DFT results

According to HISS+SOC, the rhenium silicide Re3Si4 [I4/mmm] (under 8 GPa pressure) has a calculated E_gap of 0.0 eV. At the DFT (r2SCAN) level, the lithium calcium iodide Li2CaI4 [Cmmm] shows a mass per unit volume of 3.973 g/cm³, a ⟨dNN⟩ of 3.088 Å, a cell parameter a of 8.662 Å, a cell parameter along the b axis of 12.35 Å, a c-axis lattice parameter of 4.391 Å and an average distance from the Ca site to its 6 nearest neighbors of 3.109 Å. According to hybrid DFT (HSE06), intermetallic MgHfAg2 [Fm-3m] has a calculated E_gap of 0.0 eV. According to hybrid DFT (HSE06), the zirconium nickel germanide ZrNi2Ge [P63/mmc] has a density of electronic states g(E) within roughly 0.2 eV on either side of the Fermi level of 0.546 states/eV per atom. According to WC, the strontium yttrium gold selenide SrYAuSe3 [Cmcm] (remark: doubtful: it includes the strain energy of another functional's geometry) has a formation energy from the elements of -1.5 eV/atom. According to vdW-DF3-opt1, TiMo3S2Se6 [P3m1] has a density of electronic states g(E) within roughly 0.4 eV on either side of the Fermi level of 0.158 states/eV per atom. According to PBEsol+SOC, intermetallic VFeCoSn [F-43m] has a density of electronic states g(E) within roughly 0.2 eV on either side of the Fermi level of 0.579 states/eV per atom, a highest spin moment of any atom of 1.004 μ_B and a magnitude of the largest atomic orbital magnetic moment of 0.033 μ_B. At the HISS level, intermetallic ScNbW4 [F-43m] shows a calculated E_gap of 0.0 eV. At the hybrid DFT (HSE06) level, AlMn2B2 MAB phase [Cmmm] ((001)-plane biaxial strain: +3%) (remark: doubtful: it relaxed to a cell whose proportions differ from the given one's by over 8%) shows a total magnetic moment per atom of 1.3 μB per atom. According to DFT (r2SCAN), Au3AgBr3I [Cm] has a lowest ω_opt(Γ) (< 0 if imaginary) of 14.90 cm-1, an orientationally averaged electronic relative permittivity εr,∞ of 4.214 and a zero-frequency electronic refractive index (directional average) of 2.053. At the DFT (LDA) level, intermetallic TaCu2In [Fm-3m] (at the lattice parameters of TaOs2In) shows a calculated E_gap of 0.0 eV. At the DFT (LDA) level, YScGa2 [Amm2] shows a density of electronic states g(E) within roughly 0.2 eV on either side of the Fermi level of 0.851 states/eV per atom and an average Fermi velocity of 2.748 10⁵ m/s. At the DFT-PBEsol level, SbTe5 [P2/m] shows a density of electronic states g(E) within roughly 0.2 eV on either side of the Fermi level of 0.495 states/eV per atom. At the HISS level, intermetallic YMgAl [Imma] (at the lattice parameters of CaMgAl) shows a calculated E_gap of 0.0 eV. At the vdW-DF2 level, intermetallic V2NiPd5 [I4/mmm] shows a calculated E_gap of 0.0 eV. According to rVV10, the lead bismuth telluride Pb3Bi2Te6 [R-3m] (remark: without LO-TO splitting) has a highest-frequency Γ mode without LO–TO splitting of 127 cm-1.